In2Te (space group C2/m, monoclinic), (001) surface plane, 12.6 Å thin film
functional: DFT-PBEsol
surface energy: 0.16 J/m2

La3Sb (space group Pm-3m, cubic), neutral interstitial N, 32-atom cell, Sb-rich growth conditions
functional: DFT-PBEsol
formation energy: -2.25 eV